First-principles data

According to r2SCAN, an In atom (bonded to 7 O; to 6 O without the defect; 3.64 Å from the defect) at an O vacancy holding one H (charge +1; as H on metal; the missing O was bonded to 2 Ga and 1 Zn; nearest metals Ga at 1.7 Å, Zn at 1.8 Å, Ga at 2.1 Å, Zn at 3.6 Å and In at 3.6 Å) in a-InGaZnO4 model prepared by cooling at 3 K/ps (remark: such values missed their lab check, which had only other elements; a learned potential made the glass; includes a lasting rearrangement of the glass) has a quadrupole coupling C_Q of ¹¹⁵In of -79 MHz and a field-gradient asymmetry η of 0.79.